compound	space group	theory	lattice parameter a [angstrom]	c lattice constant [angstrom]
Hg3SeTe2	P3m1	DFT (LDA)	4.482	10.96